{"compound": "ideal fcc Cu crystal", "system": "pure uniaxial strain normal to (771) at 0 K, in the smallest cell, which cannot slip", "method": "RPBE", "remark": "not checked against measurements", "ideal tensile strength (maximum normal stress) [GPa]": 16.6}